First-principles data

With rVV10, we obtain for rhombohedral Hf2TaSe6 (space group R-3) a heat of formation of -1.06 eV per atom.

With DFT-LDA, we obtain for the (100) surface of AlBN2 (space group P-4m2) (7.0 Å film) a valence band maximum below the vacuum level of 5.83 eV.

With GGA-PBEsol, we obtain for monoclinic ZrSnPtSeS5 (space group Cm) (remark: doubtful: it includes the strain energy of another functional's geometry) a ΔH_mix relative to ZrSnPtS6 (Cm) and ZrSnPtSe6 (Cm) of 0.630 meV per atom.

With PBEsol+SOC, we obtain for MnCo4Ge6 (space group I-42m) a net magnetic moment μ of 0.41 μB/atom.

With r2SCAN meta-GGA, we obtain for Li substituting for Cu in Cu2ZnSnSe4 (space group I-42m) (1 in 10) an a-axis lattice constant of 5.692 Å, a c-axis length of 11.47 Å, an average distance from the impurity site to the 4 nearest atoms of 2.494 Å and a ΔV/V (per-atom volumes) of 0.406 %.

Calculations on the (100) face of wurtzite-derived beryllium silicon nitride (film thickness 10.0 Å) with HSE06 hybrid DFT yield a surface energy of 2.60 J/m2.

Calculations on monoclinic aluminum niobate with HSE06 hybrid DFT yield a calculated largest energy gap near the Fermi level of 5.227 eV and a calculated HOMO-LUMO energy gap ΔE_HL of 5.227 eV.

With HISS+SOC, we obtain for a (110) slab of AuBi (thickness ≈ 10 Å, Ag substituted for the outermost Au) a calculated E_g of 0.00 eV.